Simulation summary

1. interstitial O near the SiO2 interfaces with the +c and −c polar faces of 4H-SiC (interface model 3), interface 1 of SiO2 on Si-face 4H-SiC (0001), 5.6 Å into the 4H-SiC, coordinated by 1 C and 2 Si in charge state +2 and by 4 Si in charge state -2: DFT-HSE06 (remark: one site in one model; its depth differs with its charge; this method missed its lab check) Fermi level above the 4H-SiC VBM at which charge states +1 and 0 have equal formation energy 0.28 eV, depth of the +1/0 charge transition level below the conduction band edge of 4H-SiC 2.85 eV, Fermi level above the amorphous SiO2 VBM at which charge states +1 and 0 have equal formation energy 2.73 eV, trap level (+1/0) below E_C of a-SiO2 4.75 eV, Fermi level above the 4H-SiC VBM at which charge states 0 and -2 have equal formation energy 2.68 eV, depth of the 0/-2 charge transition level below the conduction band edge of 4H-SiC 0.46 eV